Calculated properties

Within RPBE, O diffusion along the Σ17 (410)[001] symmetric tilt grain boundary in fcc Cu (remark: the same calculation in r2SCAN missed its lab check) is found to have a ΔE_seg (reference: most stable solute site in bulk Cu, negative = segregation favored) of -1.10 eV.